According to r²SCAN+rVV10, a C atom (in C2H6Al; bonded to 3 H and C) of the adsorbed product of the step O-AlEt2* → O-AlHEt* + CH2=CH2 (earlier: AlEt3 monomer binds at O-H and loses Et as C2H6) on α-cristobalite SiO2(101) with 4.9 single silanols per nm² (coverage 0.61 per nm²) (remark: the product may have lower forms) has an internuclear distance of the carbon-hydrogen bond of 1.09 Å, a d(C–C) of 1.54 Å and a height above the topmost non-hydrogen atom of the adsorbate-free surface of 1.8 Å.